Compound & Space group & expt. & Theory & Result \\
\hline
Li$_2$GdAlNb$_{20}$O$_{32}$ & P1 & - & HSE06 & calculated min. direct gap 1.20 eV \\
KNaNb2O6 & Amm2 & K0.5Na0.5NbO3 (alloy, Amm2): density 4.46 g/cm³ (hot-pressed, dense ceramic) & r2SCAN & theoretical density 4.49 g/cc; energy above the lowest-energy combination of other phases 12 meV per atom; cohesive energy (E$_{coh}$) 5.93 eV/atom \\
CaThTe$_2$ & P4/mmm & - & HSE06 & calculated band-gap energy 0.00 eV \\
VP$_2$O$_7$ & P2$_1$/c & - & r2SCAN+U & E$_{form}$ -2.45 eV/atom \\
Li$_4$(C$_2$)(CN$_2$) & P4/mmm & - & r2SCAN & E$_{form}$ -0.42 eV/atom \\
KScO$_2$ & Pna2$_1$ & - & r2SCAN & volume per atom 18.1 Å^3/atom \\
La$_2$O$_2$(O$_2$) & C2/m & - & HSE06 & calculated min. direct gap 5.44 eV \\
Ho$_2$ScHfRe$_6$Os$_2$ & P3m1 & - & r2SCAN & volume per atom 17.5 Å^3/atom \\